Calculated properties

Formula & Symmetry & Theory & Calculated energy band gap [eV] \\
\hline
Y$_3$Cu & P4/mmm & DFT-HSE06 & 0.00 \\